Simulation summary

## (101) surface of α-cristobalite SiO$_{2}$ with 4.9 NH$_{2}$ groups per nm², band of the Si-N stretch of NH2 bonded to Hf and Si (2 modes per cell) at the reacting site after the step N-H* + HfCl4 → N-HfCl3* + HCl, cell area 1.6 nm²
r2SCAN+rVV10 results
remark: not checked against measurements; one of several forms of this termination; the product may have lower forms
infrared intensity (per cell, field normal to the surface): 42 km/mol